Computed values

We ran r2SCAN+rVV10 on one W adatom on unsupported monolayer 1H-MoS2 with both S sites of one vertical column occupied by O (at the energy maximum along the penetration reaction coordinate) and found that its shortest W-Mo distance is 2.52 Å and its deformation energy of the sheet is 8.45 eV.

When W at the Σ13(510)[001] symmetric tilt GB in bcc Mo (Mo-site substitution, solute areal density 3.95 nm⁻²) is calculated with r2SCAN meta-GGA (remark: the solute's site lies off the boundary plane), the shortest W-Mo distance is 2.65 Å, the shortest W-W distance is 3.15 Å, the Bader charge of the W solute is -0.12 e and the expansion normal to the boundary, relative to the clean one is 0.01 Å.